First-principles data

Q: What does r2SCAN with spin–orbit coupling give for Na4PdP2S8 (P-1)?
A: The VB spin splitting is 0.00 meV, the spin-splitting parameter α of the valence band is 0.00 eV Å, the spin splitting of the conduction band is 0.00 meV and the k-linear conduction-band spin-splitting coefficient is 0.00 eV Å.

Q: What does r2SCAN with spin–orbit coupling give for Cs2PbS2O8 (No. 166)?
A: The VB spin splitting is 0.00 meV, the spin-splitting parameter α of the valence band is 0.00 eV Å, the spin splitting of the conduction band is 0.00 meV and the k-linear conduction-band spin-splitting coefficient is 0.00 eV Å.

Task: estimate the r2SCAN with spin–orbit coupling result for SiP2O7 (P-1).
Answer: VB spin splitting 0.00 meV, spin-splitting parameter α of the valence band 0.00 eV Å, spin splitting of the conduction band 0.00 meV and k-linear conduction-band spin-splitting coefficient 0.00 eV Å

Q: What does r2SCAN with spin–orbit coupling give for (H3O)C2O2Cl2F·5H2O (No. 2)?
A: The VB spin splitting is 0.00 meV, the spin-splitting parameter α of the valence band is 0.00 eV Å, the spin splitting of the conduction band is 0.00 meV and the k-linear conduction-band spin-splitting coefficient is 0.00 eV Å.

Q: What does r2SCAN with spin–orbit coupling give for LaMgH5 (Cmcm)?
A: The VB spin splitting is 0.00 meV, the spin-splitting parameter α of the valence band is 0.00 eV Å, the spin splitting of the conduction band is 0.00 meV and the k-linear conduction-band spin-splitting coefficient is 0.00 eV Å.

Task: estimate the r2SCAN with spin–orbit coupling result for HgAg2SiS4 (No. 31).
Answer: VB spin splitting 0.00 meV and spin splitting of the conduction band 0.00 meV

Q: What does r2SCAN with spin–orbit coupling give for CoMgCsH6 (No. 149)?
A: The VB spin splitting is 97 meV, the spin splitting of the conduction band is 3 meV and the k-linear conduction-band spin-splitting coefficient is 0.10 eV Å.

Q: What does r2SCAN with spin–orbit coupling give for Tl2SeHCl (No. 11)?
A: The VB spin splitting is 0.00 meV, the spin-splitting parameter α of the valence band is 0.00 eV Å, the spin splitting of the conduction band is 0.00 meV and the k-linear conduction-band spin-splitting coefficient is 0.00 eV Å.

Q: What does r2SCAN with spin–orbit coupling give for Sr4As2Te (No. 227)?
A: The VB spin splitting is 0.00 meV, the spin-splitting parameter α of the valence band is 0.00 eV Å, the spin splitting of the conduction band is 0.00 meV and the k-linear conduction-band spin-splitting coefficient is 0.00 eV Å.

Q: What does r2SCAN with spin–orbit coupling give for AlLu3O6 (No. 36)?
A: The VB spin splitting is 5 meV and the spin splitting of the conduction band is 0.00 meV.

Q: What does r2SCAN with spin–orbit coupling give for S2Br2 (Aea2)?
A: The VB spin splitting is 27 meV, the spin splitting of the conduction band is 25 meV and the k-linear conduction-band spin-splitting coefficient is 0.20 eV Å.

Q: What does r2SCAN with spin–orbit coupling give for HgAl2Te3S (P1)?
A: The VB spin splitting is 16 meV, the spin-splitting parameter α of the valence band is 0.54 eV Å, the spin splitting of the conduction band is 7 meV and the k-linear conduction-band spin-splitting coefficient is 0.30 eV Å.

Q: What does r2SCAN with spin–orbit coupling give for NaCs2BAs2 (No. 12)?
A: The VB spin splitting is 0.00 meV, the spin-splitting parameter α of the valence band is 0.00 eV Å, the spin splitting of the conduction band is 0.00 meV and the k-linear conduction-band spin-splitting coefficient is 0.00 eV Å.

Q: What does r2SCAN with spin–orbit coupling give for Li2BaZrF8 (I-4)?
A: The VB spin splitting is 0.00 meV and the spin splitting of the conduction band is 3 meV.

Task: estimate the r2SCAN with spin–orbit coupling result for CuAuAl2Te4 (Pmn21).
Answer: VB spin splitting 0.00 meV, spin-splitting parameter α of the valence band 0.06 eV Å, spin splitting of the conduction band 0.00 meV and k-linear conduction-band spin-splitting coefficient 0.19 eV Å

Task: estimate the r2SCAN with spin–orbit coupling result for NbCsBr3Cl3 (No. 160).
Answer: VB spin splitting 0.00 meV and spin splitting of the conduction band 0.00 meV

Task: estimate the r2SCAN with spin–orbit coupling result for C8H5ClO3 (No. 14).
Answer: VB spin splitting 0.00 meV, spin-splitting parameter α of the valence band 0.00 eV Å, spin splitting of the conduction band 0.00 meV and k-linear conduction-band spin-splitting coefficient 0.00 eV Å

Task: estimate the r2SCAN with spin–orbit coupling result for C3H3N5O4 (No. 14).
Answer: VB spin splitting 0.00 meV, spin-splitting parameter α of the valence band 0.00 eV Å, spin splitting of the conduction band 0.00 meV and k-linear conduction-band spin-splitting coefficient 0.00 eV Å

Task: estimate the r2SCAN with spin–orbit coupling result for C24H48N2O2 (No. 2).
Answer: VB spin splitting 0.00 meV, spin-splitting parameter α of the valence band 0.00 eV Å, spin splitting of the conduction band 0.00 meV and k-linear conduction-band spin-splitting coefficient 0.00 eV Å

Task: estimate the r2SCAN with spin–orbit coupling result for Ta2K4S11 (No. 2).
Answer: VB spin splitting 0.00 meV, spin-splitting parameter α of the valence band 0.00 eV Å, spin splitting of the conduction band 0.00 meV and k-linear conduction-band spin-splitting coefficient 0.00 eV Å

Q: What does r2SCAN with spin–orbit coupling give for C16H14N2O4Pb (No. 15)?
A: The VB spin splitting is 0.00 meV, the spin-splitting parameter α of the valence band is 0.00 eV Å, the spin splitting of the conduction band is 0.00 meV and the k-linear conduction-band spin-splitting coefficient is 0.00 eV Å.

Task: estimate the r2SCAN with spin–orbit coupling result for Ba3CaS4 (P4/mmm).
Answer: VB spin splitting 0.00 meV, spin-splitting parameter α of the valence band 0.00 eV Å, spin splitting of the conduction band 0.00 meV and k-linear conduction-band spin-splitting coefficient 0.00 eV Å

Task: estimate the r2SCAN with spin–orbit coupling result for BeRbCl3 (No. 36).
Answer: VB spin splitting 0.00 meV and spin splitting of the conduction band 0.00 meV

Q: What does r2SCAN with spin–orbit coupling give for RuNaRbO3 (No. 15)?
A: The VB spin splitting is 0.00 meV, the spin-splitting parameter α of the valence band is 0.00 eV Å, the spin splitting of the conduction band is 0.00 meV and the k-linear conduction-band spin-splitting coefficient is 0.00 eV Å.

Q: What does r2SCAN with spin–orbit coupling give for Ga2BaTe4 (No. 97)?
A: The VB spin splitting is 0.00 meV, the spin-splitting parameter α of the valence band is 0.08 eV Å and the spin splitting of the conduction band is 0.00 meV.

Q: What does r2SCAN with spin–orbit coupling give for K2NaAg3(CN)6 (P-31m)?
A: The VB spin splitting is 0.00 meV, the spin-splitting parameter α of the valence band is 0.00 eV Å, the spin splitting of the conduction band is 0.00 meV and the k-linear conduction-band spin-splitting coefficient is 0.00 eV Å.

Task: estimate the r2SCAN with spin–orbit coupling result for CaCO3 (No. 62).
Answer: VB spin splitting 0.00 meV, spin-splitting parameter α of the valence band 0.00 eV Å, spin splitting of the conduction band 0.00 meV and k-linear conduction-band spin-splitting coefficient 0.00 eV Å

Q: What does r2SCAN with spin–orbit coupling give for C18H14N2O2S2 (No. 14)?
A: The VB spin splitting is 0.00 meV, the spin-splitting parameter α of the valence band is 0.00 eV Å, the spin splitting of the conduction band is 0.00 meV and the k-linear conduction-band spin-splitting coefficient is 0.00 eV Å.

Task: estimate the r2SCAN with spin–orbit coupling result for FeZr6Cl14 (Cmce).
Answer: VB spin splitting 0.00 meV, spin-splitting parameter α of the valence band 0.00 eV Å, spin splitting of the conduction band 0.00 meV and k-linear conduction-band spin-splitting coefficient 0.00 eV Å

Task: estimate the r2SCAN with spin–orbit coupling result for Hf2ON2 (No. 1).
Answer: VB spin splitting 16 meV, spin splitting of the conduction band 0.00 meV and k-linear conduction-band spin-splitting coefficient 0.09 eV Å

Q: What does r2SCAN with spin–orbit coupling give for C12H15NO4 (No. 2)?
A: The VB spin splitting is 0.00 meV, the spin-splitting parameter α of the valence band is 0.00 eV Å, the spin splitting of the conduction band is 0.00 meV and the k-linear conduction-band spin-splitting coefficient is 0.00 eV Å.

Task: estimate the r2SCAN with spin–orbit coupling result for AlKP (No. 12).
Answer: VB spin splitting 0.00 meV, spin-splitting parameter α of the valence band 0.00 eV Å, spin splitting of the conduction band 0.00 meV and k-linear conduction-band spin-splitting coefficient 0.00 eV Å